Simulation summary

HfO2 (space group Pca21), Bi on Hf's site / r2SCAN with HSE06 band edges (remark: spin-orbit coupling matters here, and is left out; the host's gap may be too narrow; this method missed its lab check) / E(1+/1-) - E_VBM 1.92 eV / E_CBM - E(1+/1-) 4.16 eV
low quartz (silica), phosphorus-on-oxygen substitution / r2SCAN with HSE06 band edges (remark: the host's gap may be too narrow; this method missed its lab check) / E(0/1-) - E_VBM 4.97 eV / E_CBM - E(0/1-) 2.82 eV
α-Si3N4 (space group P31c), Rh on Si's site, on the 6c site with 4 N neighbours at a mean 1.74 Å / r2SCAN with HSE06 band edges (remark: less sure for a partly filled d or f shell; an unsure finite-size correction; the carriers may be the host's own; a charge may not be stable; the host's gap may be too narrow) / E(4-/5-) - E_VBM 5.78 eV / E_CBM - E(4-/5-) 0.35 eV
alpha-gallium oxide (space group R-3c, rhombohedral), arsenic at an interstitial site / HSE06 hybrid DFT (remark: a lower state may be missing; the guest may have taken a host atom's site; an unsure finite-size correction; the host's gap may be too narrow; this method missed its lab check) / E(5+/3+) - E_VBM 2.22 eV / E_CBM - E(5+/3+) 2.42 eV